Relaxed structures from a DFT study of an ordered monolayer of the thiol C2H6S (R-SH → RS* + H*, R = ethyl, H* on a surface anion) on bare rutile TiO2(110)

They can include metastable forms, forms that only their symmetry keeps from distorting, and reference structures, such as a clean host or a free molecule. Many lattices were held, and may come from another functional. Learned potentials proposed many of the starting structures, and made any amorphous part.

A slab (4 C, 16 H, 26 O, 2 S and 12 Ti atoms), relaxed in rev-vdW-DF2 with the first 18 atoms held:
60
Lattice="-6.2106 3.4867 0 -4.7614 -3.4867 0 0 0 30" pbc="T T F"
H -10.278 0.504 1
H -7.898 2.247 1
H -7.152 -0.232 1.433
H -4.771 1.511 1.433
O -8.488 1.582 1.391
O -6.107 3.325 1.391
O -6.676 -0.872 2.001
O -4.296 0.872 2.001
Ti -2.381 -1.743 3.27
O -4.321 -1.591 3.27
O -9.032 -0.152 3.27
Ti -5.486 0 3.27
Ti 0 0 3.27
O -1.94 0.152 3.27
O -6.651 1.591 3.27
Ti -3.105 1.743 3.27
O -6.676 -0.872 4.538
O -4.296 0.872 4.538
O -8.568 1.721 5.303
O -6.187 3.467 5.314
Ti -9.774 0.85 6.48
O -4.712 -1.037 6.55
O -8.602 -0.736 6.587
O -2.337 0.705 6.553
Ti -4.283 0.869 6.56
O -6.21 1.017 6.583
Ti -7.455 2.543 6.593
Ti -6.646 -0.899 6.688
O -4.754 -3.48 7.855
O -8.568 1.739 7.876
O -6.623 -0.904 8.575
O -4.262 0.831 8.566
Ti -10.943 -0.001 9.643
O -9.034 -0.183 9.898
Ti -5.389 0.012 9.944
Ti -3.107 1.673 9.912
O -4.297 -1.642 10.01
O -1.864 0.152 9.984
O -6.599 1.616 9.973
Ti -8.538 1.698 10.003
O -4.255 0.858 11.101
O -6.696 -0.829 11.208
H -7.191 -0.181 11.808
H -4.625 -2.148 12.429
H -10.055 -0.281 12.401
S -8.432 1.498 12.378
C -3.816 -2.76 12.863
H -3.028 0.763 13.195
H -5.617 1.378 13.649
H -5.271 -0.361 13.77
C -5.163 0.605 14.287
C -3.959 -2.859 14.377
S -3.375 0.967 14.488
H -4.952 -3.271 14.628
H -3.859 -1.868 14.843
H -9.397 -0.032 14.797
H -6.91 0.375 15.53
C -5.833 0.567 15.653
H -5.712 1.522 16.187
H -5.413 -0.235 16.281

A slab (4 C, 16 H, 26 O, 2 S and 12 Ti atoms), relaxed in rev-vdW-DF2 with the first 18 atoms held:
60
Lattice="4.7614 3.4867 0 -3.8299 5.23 0 0 0 30" pbc="T T F"
H -3.136 5.734 1
H -0.756 7.477 1
H -0.01 4.998 1.433
H 2.371 6.741 1.433
O -1.346 6.812 1.391
O 1.035 8.555 1.391
O -1.915 2.615 2.001
O 0.466 4.358 2.001
Ti 0 0 3.27
Ti 2.381 1.743 3.27
O 0.441 1.895 3.27
Ti -0.725 3.487 3.27
O 2.821 3.639 3.27
O -1.89 5.078 3.27
Ti 1.656 5.23 3.27
O 0.491 6.821 3.27
O -1.915 2.615 4.538
O 0.466 4.358 4.538
O -3.818 5.23 5.315
O -1.438 6.969 5.302
Ti -2.636 6.094 6.487
O 0.033 2.456 6.576
Ti -1.909 2.615 6.558
O 2.426 4.208 6.575
O -1.465 4.508 6.554
O 0.922 6.255 6.555
Ti -0.32 7.792 6.585
Ti 0.472 4.358 6.688
O -3.794 5.204 7.861
O -1.43 6.976 7.871
O -1.921 2.645 8.559
O 0.453 4.387 8.575
Ti -3.814 5.233 9.648
O 0.426 1.858 9.944
Ti -0.777 3.472 9.927
O 2.871 3.661 9.89
Ti 1.708 5.28 9.924
Ti 2.382 1.766 10.004
O -1.902 5.088 10.005
O 0.493 6.849 10.013
O -1.896 2.599 11.099
O 0.528 4.292 11.193
H 1.016 3.62 11.783
H 3.762 3.901 12.282
S 2.238 2.024 12.383
H 0.792 7.578 12.591
C 3.746 2.96 12.867
H -1.513 3.21 13.14
H -0.07 5.317 13.914
H 0.806 3.792 14.241
C 3.753 3.276 14.356
S -1.579 3.511 14.46
H -0.07 0.304 14.611
H 2.919 3.936 14.629
C -0.011 4.444 14.583
H -0.134 7.586 14.956
C 0.203 4.863 16.032
H 1.141 5.431 16.127
H -0.623 5.5 16.387
H 0.263 3.984 16.692

A slab (4 H, 26 O and 12 Ti atoms), relaxed in rev-vdW-DF2 with the first 18 atoms held:
42
Lattice="4.7614 3.4867 0 -3.8299 5.23 0 0 0 30" pbc="T T F"
H -3.136 5.734 1
H -0.756 7.477 1
H -0.01 4.998 1.433
H 2.371 6.741 1.433
O -1.346 6.812 1.391
O 1.035 8.555 1.391
O -1.915 2.615 2.001
O 0.466 4.358 2.001
Ti 0 0 3.27
Ti 2.381 1.743 3.27
O 0.441 1.895 3.27
Ti -0.725 3.487 3.27
O 2.821 3.639 3.27
O -1.89 5.078 3.27
Ti 1.656 5.23 3.27
O 0.491 6.821 3.27
O -1.915 2.615 4.538
O 0.466 4.358 4.538
O -3.804 5.216 5.324
O -1.424 6.958 5.324
Ti -2.621 6.097 6.494
Ti -0.239 7.841 6.493
O 0.055 2.435 6.575
O 2.436 4.179 6.576
O -1.469 4.516 6.596
O 0.912 6.26 6.596
Ti -1.901 2.605 6.721
Ti 0.478 4.349 6.721
O -3.812 5.224 7.883
O -1.432 6.968 7.885
O -1.889 2.592 8.579
O 0.491 4.335 8.577
Ti -3.803 5.215 9.691
Ti -1.423 6.958 9.691
O 0.495 1.838 10.031
O 2.875 3.582 10.032
O -1.893 5.098 10.014
O 0.489 6.841 10.014
Ti -0.697 3.47 10.077
Ti 1.684 5.213 10.078
O -1.893 2.602 11.158
O 0.488 4.344 11.157

A slab (4 C, 16 H, 26 O, 2 S and 12 Ti atoms), relaxed in rev-vdW-DF2 with the first 18 atoms held:
60
Lattice="4.7614 3.4867 0 -3.8299 5.23 0 0 0 30" pbc="T T F"
H -3.136 5.734 1
H -0.756 7.477 1
H -0.01 4.998 1.433
H 2.371 6.741 1.433
O -1.346 6.812 1.391
O 1.035 8.555 1.391
O -1.915 2.615 2.001
O 0.466 4.358 2.001
Ti 0 0 3.27
Ti 2.381 1.743 3.27
O 0.441 1.895 3.27
Ti -0.725 3.487 3.27
O 2.821 3.639 3.27
O -1.89 5.078 3.27
Ti 1.656 5.23 3.27
O 0.491 6.821 3.27
O -1.915 2.615 4.538
O 0.466 4.358 4.538
O -3.795 5.206 5.33
O -1.419 6.949 5.336
O 0.05 2.432 6.548
Ti -1.896 2.599 6.529
O 2.44 4.182 6.541
Ti -2.621 6.086 6.53
Ti -0.228 7.839 6.529
O -1.466 4.504 6.602
O 0.922 6.253 6.596
Ti 0.489 4.339 6.657
O 0.001 0.007 7.926
O 2.392 1.755 7.902
O -1.861 2.541 8.549
O 0.531 4.294 8.563
Ti -1.409 6.932 9.726
Ti -3.79 5.196 9.801
Ti -0.729 3.399 9.872
O -1.847 5.05 9.908
Ti 1.76 5.219 9.908
O 0.503 1.864 10.039
O 0.517 6.788 9.953
O 2.852 3.579 10.074
O -1.912 2.64 11.066
O 0.458 4.373 11.2
H -0.081 5.081 11.631
S -3.569 5.11 12.617
H -0.059 7.605 12.687
S -1.382 6.669 12.769
H -0.425 2.15 12.876
H 2.96 4.528 12.915
C -0.79 1.211 13.313
H -0.758 4.469 13.545
H 0.598 5.62 13.655
C -0.477 5.485 13.863
C -0.787 1.257 14.832
H 0.211 1.503 15.224
H -1.488 2.038 15.177
H 3.653 3.785 15.268
C -0.778 5.691 15.34
H -1.838 5.5 15.557
H -0.535 6.715 15.662
H -0.174 4.989 15.94

A slab (4 C, 18 H, 39 O, 2 S and 18 Ti atoms), relaxed in rev-vdW-DF2 with the first 27 atoms held:
81
Lattice="-8.5913 1.7433 0 1.4492 -6.9734 0 0 0 30" pbc="T T F"
H -6.449 -4.726 1
H -4.068 -2.983 1
H -1.687 -1.239 1
H -3.322 -5.462 1.433
H -0.941 -3.719 1.433
O -4.658 -3.648 1.391
O -2.277 -1.905 1.391
H -7.152 -0.232 1.433
O -8.488 1.582 1.391
O -0.466 -4.358 2.001
O -6.676 -0.872 2.001
O -4.296 0.872 2.001
O -5.202 -5.382 3.27
Ti -1.656 -5.23 3.27
O -2.821 -3.639 3.27
Ti -4.761 -3.487 3.27
Ti 0.725 -3.487 3.27
O -6.701 -3.335 3.27
O -0.441 -1.895 3.27
Ti -2.381 -1.743 3.27
O -4.321 -1.591 3.27
Ti -5.486 0 3.27
Ti 0 0 3.27
O -1.94 0.152 3.27
O -0.466 -4.358 4.538
O -6.676 -0.872 4.538
O -4.296 0.872 4.538
O -4.712 -3.491 5.314
O -2.369 -1.777 5.323
O -8.566 1.716 5.3
Ti -5.913 -4.348 6.421
O -0.885 -6.275 6.535
O -7.089 -2.785 6.533
Ti -1.21 -0.925 6.517
O -2.396 -4.222 6.598
O -0.004 -2.47 6.582
O -4.716 -1.043 6.555
Ti -6.656 -0.882 6.611
Ti -4.278 0.855 6.626
O -6.219 1.016 6.579
Ti -0.443 -4.387 6.676
Ti -3.515 -2.609 6.651
O -7.129 -5.211 7.826
O -4.765 -3.495 7.895
O -2.355 -1.738 7.888
O -6.626 -0.926 8.547
O -0.422 -4.422 8.556
O -4.248 0.826 8.566
Ti -8.563 1.719 9.604
Ti -4.742 -3.498 9.766
O -5.212 -5.404 9.923
Ti -1.676 -5.335 9.929
O -2.815 -3.668 9.937
O -0.386 -1.896 9.862
Ti -7.769 -1.738 9.885
O -6.688 -3.398 9.986
Ti -2.327 -1.791 9.999
O -4.282 -1.651 10.015
Ti -5.47 -0.019 10.023
O -1.866 0.12 10.011
O -2.828 -6.105 11.123
O -6.682 -0.894 11.1
O -0.468 -4.329 11.184
H -0.951 -3.661 11.767
H 0.251 -1.237 12.323
S -2.059 -1.943 12.391
S -4.922 -3.877 12.507
H -0.883 0.156 12.46
H -3.603 -4.034 12.772
H -4.97 -1.478 12.832
C -0.654 -0.859 12.832
H -7.36 -2.371 13.146
C -5.205 -2.336 13.474
C -6.642 -2.287 13.975
H -4.483 -2.357 14.302
C -0.446 -0.843 14.343
H -6.814 -1.317 14.468
H -8.136 1.483 14.591
H -6.846 -3.087 14.702
H -0.313 -1.865 14.731
H -1.309 -0.393 14.856

A slab (4 C, 18 H, 39 O, 2 S and 18 Ti atoms), relaxed in rev-vdW-DF2 with the first 27 atoms held:
81
Lattice="7.142 5.2301 0 -3.8299 5.23 0 0 0 30" pbc="T T F"
H -3.136 5.734 1
H -0.756 7.477 1
H 1.625 9.221 1
H -0.01 4.998 1.433
H 2.371 6.741 1.433
O -1.346 6.812 1.391
H 4.751 8.485 1.433
O 1.035 8.555 1.391
O 3.415 10.299 1.391
O -1.915 2.615 2.001
O 0.466 4.358 2.001
O 2.846 6.102 2.001
Ti 0 0 3.27
Ti 2.381 1.743 3.27
O 0.441 1.895 3.27
Ti -0.725 3.487 3.27
Ti 4.761 3.487 3.27
O 2.821 3.639 3.27
O -1.89 5.078 3.27
Ti 1.656 5.23 3.27
O 5.202 5.382 3.27
O 0.491 6.821 3.27
Ti 4.037 6.973 3.27
O 2.871 8.565 3.27
O -1.915 2.615 4.538
O 0.466 4.358 4.538
O 2.846 6.102 4.538
O -3.78 5.224 5.307
O -1.435 6.941 5.319
O 0.956 8.691 5.296
Ti 2.166 9.59 6.409
O 0.043 2.44 6.548
O 2.436 4.194 6.541
O 4.809 5.931 6.535
Ti -0.289 7.789 6.529
Ti -1.891 2.595 6.605
O -1.462 4.492 6.596
Ti 2.867 6.089 6.611
O 0.929 6.245 6.581
O 3.308 7.991 6.579
Ti 0.492 4.334 6.672
Ti -2.578 6.109 6.656
O 0.954 8.727 7.822
O 7.135 5.231 7.888
O -1.424 6.978 7.878
O -1.86 2.555 8.561
O 0.511 4.299 8.562
O 2.888 6.067 8.553
Ti 0.958 8.685 9.595
Ti -3.797 5.189 9.758
Ti -0.766 3.417 9.882
O 2.874 3.627 9.93
O -1.873 5.052 9.912
Ti 1.763 5.252 9.893
O 0.528 6.825 9.914
O 2.879 8.537 9.88
O 0.502 1.859 10.04
O 5.235 5.304 9.999
Ti 4.077 6.928 10.03
Ti -1.416 6.975 10.08
O -1.883 2.609 11.122
O 2.853 6.083 11.119
O 0.467 4.376 11.169
H 0.046 4.938 11.866
H 1.912 8.252 12.085
H -2.834 3.966 12.398
S -0.99 6.916 12.425
S 3.348 10.161 12.47
H 0.626 2.577 12.822
H 4.883 4.435 12.785
C 1.957 9.038 12.856
H 2.261 4.514 13.158
C 1.527 2.478 13.441
C 1.985 3.831 13.976
C 2.101 8.394 14.229
H 1.302 1.778 14.259
H 3.025 7.797 14.282
H 1.25 7.717 14.402
H 2.852 3.724 14.647
H 1.166 4.299 14.551
H 2.126 9.148 15.029

A slab (4 C, 18 H, 39 O, 2 S and 18 Ti atoms), relaxed in rev-vdW-DF2 with the first 27 atoms held:
81
Lattice="7.142 5.2301 0 -3.8299 5.23 0 0 0 30" pbc="T T F"
H -3.136 5.734 1
H -0.756 7.477 1
H 1.625 9.221 1
H -0.01 4.998 1.433
H 2.371 6.741 1.433
O -1.346 6.812 1.391
H 4.751 8.485 1.433
O 1.035 8.555 1.391
O 3.415 10.299 1.391
O -1.915 2.615 2.001
O 0.466 4.358 2.001
O 2.846 6.102 2.001
Ti 0 0 3.27
Ti 2.381 1.743 3.27
O 0.441 1.895 3.27
Ti -0.725 3.487 3.27
Ti 4.761 3.487 3.27
O 2.821 3.639 3.27
O -1.89 5.078 3.27
Ti 1.656 5.23 3.27
O 5.202 5.382 3.27
O 0.491 6.821 3.27
Ti 4.037 6.973 3.27
O 2.871 8.565 3.27
O -1.915 2.615 4.538
O 0.466 4.358 4.538
O 2.846 6.102 4.538
O -3.803 5.219 5.321
O -1.444 6.95 5.305
O 0.969 8.717 5.302
Ti -0.238 7.833 6.391
O 0.051 2.453 6.567
O 2.432 4.191 6.553
Ti 0.489 4.342 6.628
O -1.449 4.513 6.584
O 4.799 5.931 6.569
Ti -2.667 6.054 6.594
Ti 2.859 6.097 6.621
O 0.917 6.247 6.564
O 3.294 7.988 6.577
Ti 2.19 9.624 6.579
Ti -1.9 2.61 6.695
O 0.939 8.687 7.849
O -3.817 5.228 7.874
O -1.415 6.982 7.861
O -1.904 2.618 8.571
O 0.501 4.335 8.572
O 2.856 6.096 8.566
Ti 0.956 8.697 9.637
Ti -1.419 6.952 9.655
Ti -0.648 3.544 9.934
O 5.192 5.33 9.928
Ti 3.981 6.92 9.919
O 0.513 1.886 9.99
O 2.881 3.589 10.012
O -1.861 5.093 9.971
Ti 1.687 5.211 10.049
O 0.501 6.833 9.987
O 2.869 8.576 10.007
Ti -0.004 0.015 10.096
O 0.478 4.341 11.134
O 2.887 6.093 11.131
O -1.868 2.559 11.183
H 5.717 7.175 11.838
H -1.494 6.583 12.289
S -0.135 0.213 12.431
H 2.433 8.386 12.518
H 4.884 4.311 12.578
H 0.11 7.314 12.626
H 2.127 3.763 13.05
C 2.063 9.318 12.973
C -0.844 7.007 13.081
H 0.012 4.809 13.39
C 2.285 2.941 13.765
H 1.303 2.628 14.153
S -0.517 5.675 14.286
C 2.045 9.208 14.493
H 2.878 3.328 14.607
H 1.444 8.336 14.796
H 3.065 9.071 14.882
H 5.447 4.879 14.956

A slab (2 C, 10 H, 26 O, 1 S and 12 Ti atoms), relaxed in rev-vdW-DF2 with the first 18 atoms held:
51
Lattice="-6.2106 3.4867 0 -4.7614 -3.4867 0 0 0 30" pbc="T T F"
H -10.278 0.504 1
H -7.898 2.247 1
H -7.152 -0.232 1.433
H -4.771 1.511 1.433
O -8.488 1.582 1.391
O -6.107 3.325 1.391
O -6.676 -0.872 2.001
O -4.296 0.872 2.001
Ti -2.381 -1.743 3.27
O -4.321 -1.591 3.27
O -9.032 -0.152 3.27
Ti -5.486 0 3.27
Ti 0 0 3.27
O -1.94 0.152 3.27
O -6.651 1.591 3.27
Ti -3.105 1.743 3.27
O -6.676 -0.872 4.538
O -4.296 0.872 4.538
O -10.955 -0.002 5.314
O -8.571 1.744 5.304
Ti -7.368 2.626 6.481
O -4.73 -1.036 6.576
Ti -6.653 -0.884 6.564
O -8.604 -0.722 6.561
O -2.336 0.716 6.576
Ti -9.685 0.926 6.591
O -6.227 1.017 6.567
Ti -4.291 0.884 6.695
O -8.583 1.731 7.879
O -6.186 3.462 7.854
O -6.693 -0.857 8.568
O -4.299 0.899 8.576
Ti -6.198 3.474 9.643
Ti -7.822 -1.685 9.945
O -4.339 -1.617 9.888
Ti -5.546 -0.019 9.926
Ti -2.4 -1.711 9.993
O -9.067 -0.151 10.012
O -1.894 0.158 9.964
O -6.628 1.629 9.989
O -6.662 -0.874 11.103
O -4.246 0.803 11.204
H -3.767 0.142 11.805
H -4.802 -2.519 12.187
S -2.595 -1.558 12.382
H -9.763 -0.275 12.563
C -3.919 -2.753 12.815
C -4.31 -2.659 14.285
H -4.692 -1.656 14.529
H -0.341 0.093 14.502
H -9.661 0.617 14.938

A slab (2 C, 10 H, 26 O, 1 S and 12 Ti atoms), relaxed in rev-vdW-DF2 with the first 18 atoms held:
51
Lattice="4.7614 3.4867 0 -3.8299 5.23 0 0 0 30" pbc="T T F"
H -3.136 5.734 1
H -0.756 7.477 1
H -0.01 4.998 1.433
H 2.371 6.741 1.433
O -1.346 6.812 1.391
O 1.035 8.555 1.391
O -1.915 2.615 2.001
O 0.466 4.358 2.001
Ti 0 0 3.27
Ti 2.381 1.743 3.27
O 0.441 1.895 3.27
Ti -0.725 3.487 3.27
O 2.821 3.639 3.27
O -1.89 5.078 3.27
Ti 1.656 5.23 3.27
O 0.491 6.821 3.27
O -1.915 2.615 4.538
O 0.466 4.358 4.538
O -3.802 5.206 5.302
O -1.418 6.948 5.313
O 0.055 2.448 6.547
O 2.427 4.185 6.543
Ti -0.242 7.815 6.483
Ti 0.491 4.335 6.558
O -1.445 4.5 6.589
Ti -2.685 6.024 6.583
O 0.924 6.234 6.589
Ti -1.889 2.589 6.697
O 2.39 1.758 7.856
O -3.804 5.221 7.869
O -1.866 2.556 8.576
O 0.522 4.311 8.563
Ti -1.423 6.957 9.642
Ti -0.635 3.484 9.907
O -1.83 5.083 9.873
O 0.476 6.786 9.95
O 0.493 1.853 9.998
O 2.853 3.587 10.006
Ti 1.647 5.144 9.958
Ti -3.78 5.18 9.99
O 0.475 4.34 11.104
O -1.927 2.663 11.193
H -2.401 3.324 11.803
H -1.347 5.963 12.195
S -3.559 5.012 12.377
H 1.227 1.99 12.51
C -2.241 6.218 12.797
C -1.883 6.172 14.277
H -1.085 6.902 14.485
H -1.523 5.174 14.567
H 1.076 1.191 14.902

A slab (2 C, 10 H, 26 O, 1 S and 12 Ti atoms), relaxed in rev-vdW-DF2 with the first 18 atoms held:
51
Lattice="-6.2106 3.4867 0 -4.7614 -3.4867 0 0 0 30" pbc="T T F"
H -10.278 0.504 1
H -7.898 2.247 1
H -7.152 -0.232 1.433
H -4.771 1.511 1.433
O -8.488 1.582 1.391
O -6.107 3.325 1.391
O -6.676 -0.872 2.001
O -4.296 0.872 2.001
Ti -2.381 -1.743 3.27
O -4.321 -1.591 3.27
O -9.032 -0.152 3.27
Ti -5.486 0 3.27
Ti 0 0 3.27
O -1.94 0.152 3.27
O -6.651 1.591 3.27
Ti -3.105 1.743 3.27
O -6.676 -0.872 4.538
O -4.296 0.872 4.538
O -10.954 -0.006 5.324
O -8.574 1.735 5.318
Ti -9.741 0.866 6.512
Ti -7.382 2.594 6.499
O -4.715 -1.046 6.579
O -8.613 -0.717 6.577
O -2.333 0.699 6.58
O -6.232 1.027 6.574
Ti -6.654 -0.885 6.689
Ti -4.277 0.862 6.701
O -8.575 1.731 7.901
O -6.19 3.471 7.861
O -6.673 -0.864 8.568
O -4.297 0.871 8.569
Ti -10.962 -0.001 9.655
Ti -8.563 1.729 9.786
Ti -7.855 -1.742 10.038
O -4.309 -1.643 9.992
O -9.059 -0.141 10.003
Ti -5.479 -0.014 10.026
O -1.894 0.135 9.956
O -6.648 1.632 10.03
O -6.668 -0.878 11.142
O -4.267 0.831 11.146
H -3.472 -0.579 12.289
H -0.942 0.184 12.383
S -2.578 -1.594 12.493
H -5.845 1.506 12.834
C -1.237 -0.536 13.165
C -6.282 2.1 13.648
H -1.681 0.046 13.986
H -5.492 2.757 14.045
H -6.6 1.415 14.448
